Simulation summary

compound & space group & theory & result & experimental value \\
\hline
CsCo$_2$Sb$_2$ & I4/mmm & r2SCAN & V/N 27 Å³/atom & - \\
CuSe$_2$Br & P2$_1$/c & DD-r2SCANH with spin-orbit coupling & smallest vertical gap relative to the band gap E$_g$, both from DD-r2SCANH 0.04 eV & - \\
double perovskite K$_2$NaAlH$_6$ & - & HSE06 & computed energy gap 3.5 eV & - \\
CsOH & P3m1 & r2SCAN & total magnetic moment per atom 0.0 μ_B/atom & - \\
Ag$_3$I$_2$Cl & R3m & r2SCAN+D4 & average electron effective mass 0.25 mₑ & - \\
cubic Sr$_2$Si & - & HSE06, of the electrons alone, at long wavelengths & birefringence 0.000; real part of the refractive index 3.000 & - \\
rock-salt YN & - & DD-r2SCANH with spin-orbit coupling & computed energy gap 1.1 eV & band gap 1.5 eV \\
GaB$_2$F$_7$ & C2 & HSE06 & computed energy gap 6.2 eV & - \\